Simulation summary

Compound  Space group  Theory  Electron band mass [m0]
Cs3TeO3F3  R3  r²SCAN+D3(BJ)  0.66